Calculated properties

Task: estimate the r2SCAN on HSE06 geometries result for a defect pair of a sulfur dopant on an oxygen site and a magnesium dopant on a silicon site in α-quartz silica (charge +1, spin 1/2, about C1 symmetry, nucleus: Mg with 4 O at 1.84 to 2.16 Å, part of the defect, 3.45 Å from the atom with the most spin) (remark: this charge is never the stable one; the isotropic part lacks core polarization).
Answer: isotropic part of the ²⁵Mg hyperfine tensor 0.71 MHz and b(²⁵Mg) = (A∥ − a)/2 -0.11 MHz

Task: estimate the DD-PBE0 on HSE06 geometries result for S on C's site in C [Fd-3m] (charge -1, spin 1/2, about C2v symmetry, nucleus: C with 4 C at 1.53 to 1.58 Å, 2.67 Å from the atom with the most spin, mean of 2 alike) (remark: probably depends on the cell's size).
Answer: isotropic ¹³C hyperfine coupling constant 73.0 MHz, axial component b of the carbon-13 hyperfine tensor (A∥ = a + 2b) 0.55 MHz and local spin population from Voronoi analysis 0.015 electrons

Q: What does transition-state theory on rev-vdW-DF2//r2SCAN+rVV10 give for the reaction SiHCl3(g) → SiCl3* + H* (dissociative adsorption) at two top atoms that face each other across a trough (bare Si and bare Si) on otherwise H-covered Si(110) (1.25 nm² cell) (remark: r2SCAN+rVV10 missed its lab check on barriers)?
A: The log10(k/s⁻¹) from the adsorbed state at 800 °C is 12.4.

Task: estimate the DFT (r2SCAN) result for a Ga vacancy near the SiO2 interface on both polar faces of Al0.25Ga0.75N (distance into Al0.25Ga0.75N from interface 1 of 5.8 Å, interface 1 being the metal-polar (0001) face of Al0.25Ga0.75N against SiO2, neighbours 4 N) (remark: one site in one model; the defect moves or rebonds away from this site; includes a wider rearrangement of the stack; not converged with the cell's size; an unsure charge correction; a broken-symmetry spin state; the same calculation in HSE06 missed its lab check).
Answer: effective Hubbard correlation energy U of the defect at charge +2 -0.94 eV

Q: What does ωB97X-D3(BJ) give for the gas-phase ligand exchange SiH2F2 + SiH4 → 2 SiH3F?
A: The ΔS of reaction at 1 bar and 298 K is 9.8 J/(mol K) and the reaction zero-point energy change ΔE_ZPE is 1.7 kJ mol⁻¹.

Q: What does r2SCAN+rVV10 give for Sc-doped polar orthorhombic HfO2 (Pca2₁) with Sc on 6.25% of cation sites and charge-compensating vacancies on 1.56% of O sites ((001)-oriented film at +3% epitaxial strain, biaxial, one Hf30Sc2O63 special quasirandom structure, uniform switching through the Pbcm phase, oxygen ions passing through the cation planes) (remark: this method missed its lab check; real films switch at far lower fields)?
A: The forward intrinsic coercive field (maximum-slope estimate from the switching path) is 17.1 MV/cm and the homogeneous-switching coercive field from the path's steepest slope, backward is 16.9 MV/cm.

Q: What does G0W0@ωB97X-D3(BJ)//ωB97X-D3(BJ) give for gaseous Zr(vinyl)Cl3 (name: trichloro(vinyl)zirconium) (remark: not checked against measurements)?
A: The IE of occupied level 1, numbered from the top with degenerate levels merged is 10.8 eV, the IE of occupied level 2, numbered from the top with degenerate levels merged is 11.2 eV, the IE of occupied level 3, numbered from the top with degenerate levels merged is 11.7 eV, the IE of occupied level 4, numbered from the top with degenerate levels merged is 12.1 eV, the IE of occupied level 5, numbered from the top with degenerate levels merged is 12.4 eV and the IE of occupied level 6, numbered from the top with degenerate levels merged is 12.7 eV.

Q: What does r2SCAN+rVV10 give for the reaction O(surface) + 1/2 S2(g) → S(surface) + 1/2 O2(g) on initially clean a-Al2O3 with substitutional S_O at an areal density of 5.4 nm⁻² (A = 1.11 nm² per surface cell) (remark: not checked against measurements; a rebuilt layer, which a real surface needn't reach; one patch of a glass that a learned potential made)?
A: The mean energy change of the reaction on going from zero to this coverage is 2.24 eV.